Compound  Space group  System  Method  Remark  Result
atomic O adsorbed on Si-terminated CoSi2(111) precovered with 9.9 N per nm²  -  1.12 nm² cell  rev-vdW-DF2  the surface itself rearranges; an adsorbed state may be short-lived; may include a further rebuilding of the surface  shortest bond from adsorbate O to surface Si 1.65 Å; shortest bond from adsorbate O to surface Co 2.07 Å
diamond cubic Si  Fd-3m, no. 227  substitutional Te atom next to a substitutional Sn atom, net spin 0 μB at charge +2 and 1 μB at charge +1  HSE06  -  transition level above valence band (+2/+1) 0.77 eV; transition level below conduction band (+2/+1) 0.37 eV
Zn2SnO4 (P4122) with W on 25% of the Sn sites (3.1×10²¹ cm⁻³)  -  periodic array of neutral dopants, at the undoped r2SCAN lattice, no spin-orbit coupling  LAK on r²SCAN geometries  not checked against measurements; dopant states pin the Fermi level, so the carrier count is an estimate  calculated mean energy of the majority-spin impurity band in the gap (above the valence band edge) 2.40 eV; calculated bottom of the majority-spin impurity band in the gap (above the valence band edge) 2.31 eV; calculated top of the majority-spin impurity band in the gap (above the valence band edge) 2.45 eV; filling of the majority-spin impurity band in the gap 100 %; share on W of the majority-spin impurity band in the gap 73 %; share on W's neighbors of the majority-spin impurity band in the gap 14 %
all-amorphous ZrO2-on-Al2O3 stack  -  Al atom (bonded to 3 O at 1.79 to 1.94 Å; 1.6 Å from the defect's centre; 4.1 Å into the amorphous Al2O3 from the interface) at an O vacancy (charge 0; 3.0 Å into the amorphous Al2O3 from the interface) in a stack  HSE06 ΔSCF  atoms' shifts narrowly missed their lab check; one small model of the interface; the frozen core made Al's shifts 12% off in test molecules  core-level Al 2p binding-energy shift (relative to the mean line inside the amorphous Al2O3 without the defect) -1.42 eV
ALD surface step RhCl3* + H* → RhCl2* + HCl* on Rh(111) with 11.9 nm⁻² of preadsorbed H  -  1.01 nm² cell  harmonic transition-state theory on rev-vdW-DF2  this method missed its lab check on clean surfaces' barriers; the barrier may be too high, as the path starts above the reactants' lowest state; the barrier may be too low, as DFT didn't follow the whole path; DFT didn't follow the whole path; may be too fast, as any rise to the separated fragments isn't counted  log10 of the forward rate constant in s⁻¹ (200 °C, per site at unit coverages) -3.4; log10 of the forward rate constant in s⁻¹ (300 °C, per site at unit coverages) -0.5; log10 of the forward rate constant in s⁻¹ (400 °C, per site at unit coverages) 1.6
4H-SiC  -  missing Si atom next to vanadium on the Si site, 4H polytype, charge -2, spin 1/2, on the hexagonal site of Si and the quasi-cubic site of Si, about C1 symmetry, nucleus: Si with 4 C at 1.82 to 1.91 Å, 1.82 Å from the atom with the most spin  HSE06  the ground state is unsure; the isotropic part lacks core polarization  isotropic ²⁹Si hyperfine coupling a 28.5 MHz; axial ²⁹Si hyperfine coupling b (A∥ = a + 2b) 0.76 MHz
reaction Ru(dmbd)(CO)* → Ru(dmbd)* + CO* on Al/Ru-terminated RuAl(110)  -  dmbd: 2,3-dimethylbutadiene  harmonic transition-state theory on rev-vdW-DF2  this method missed its lab check on barriers  log10 of the forward rate constant in s⁻¹ (200 °C) 9.8; log10 of the forward rate constant in s⁻¹ (300 °C) 10.6; log10 of the forward rate constant in s⁻¹ (400 °C) 11.0; log10 of the backward rate constant in s⁻¹ (300 °C, per site at unit coverages) 8.2
H loss from Si3H8* to give SiH3SiHSiH3* and H* on the Si-terminated (110) facet of Mo3Si already carrying 7.4 Br adatoms per nm²  -  1.35 nm² cell  r²SCAN+rVV10//rev-vdW-DF2  the same calculation in rev-vdW-DF2 missed its lab check on clean surfaces' barriers; it may split as it lands; the saddle has no imaginary mode on a rigid slab  activation barrier from the adsorbed reactant 1.06 eV
H2O(ads) → OH(ads) + H(ads) on Ru(0001) with 1.3 nm⁻² of preadsorbed 2,3-dimethylbutadiene  -  1.59 nm² cell, dmbd: 2,3-dimethylbutadiene  RPBE//rev-vdW-DF2  any barrier to entering the layer is left out  energy of the transition state relative to the gas-phase reactant 0.60 eV
WF6 on fluorinated wurtzite ZnO(0001) (5.6 bridging F/nm²)  -  coverage 0.92 per nm², intact  r²SCAN+rVV10  the slab has an unscreened polarization field; at best metastable, as a reacted form is lower in r2SCAN+rVV10; a bond of the surface opens  deformation energy of the surface 1.46 eV; deformation energy of the adsorbate 2.18 eV; interaction energy of the deformed adsorbate and surface -4.79 eV; nonlocal dispersion term of the adsorption energy -0.35 eV
non-crystalline In–Ga–Zn oxide with [In]:[Ga]:[Zn] = 2:1:2  -  O atom (bonded to 1 In and 2 Ga; 3.64 Å from the defect) at interstitial H (charge +1; as a hydroxyl; nearest metals In at 2.6 Å, Zn at 2.7 Å, In at 2.7 Å, Ga at 2.7 Å and In at 3.0 Å)  LAK on r²SCAN geometries  such values missed their lab check; a learned potential made the glass  quadrupole coupling C_Q of ¹⁷O 4.79 MHz
tantalum silicide TaSi2  P6_222, no. 180  Sb diffusing by the vacancy mechanism, on Si's site, paired with a vacancy of Si, rich limits set by the pure elements or spontaneous vacancies, ignoring other compounds  PBEsol on r²SCAN geometries  the same calculation in r2SCAN missed its lab check; diffusion in real samples may be far faster  activation energy of diffusion with equilibrium vacancies (Ta-rich) 2.00 eV; activation energy of diffusion with equilibrium vacancies (Si-rich) 2.87 eV